First-principles data

At the PET-OMat-S (machine-learned potential) level, Ti2CSb (space group R-3m) shows a bulk modulus K of 124 GPa.
According to PBEsol, Y3AgZn2 (space group P4/mmm) has a bulk modulus K of 69 GPa.
At the r2SCAN level, MgRuSn2O6 (space group C2/m) (remark: doubtful: it relaxed to a cell whose proportions differ from the given one's by over 8%) shows a bulk modulus K of 129 GPa.
According to SevenNet-0 (machine-learned potential), TaZrVN3 (space group P-6) has a bulk modulus K of 240 GPa.
According to PET-OMat-S (machine-learned potential), Cu10CoNi (space group I4/mmm) has a bulk modulus K of 151 GPa.
According to PBEsol, Fe5Ni3 (space group R32) has a bulk modulus K of 199 GPa.
At the HSE12s level, Y3RhAl3Sn2 (space group P-62m) shows a bulk modulus K of 87 GPa.
According to PBEsol, Ag2ScInS4 (space group I-4) has a bulk modulus K of 64 GPa.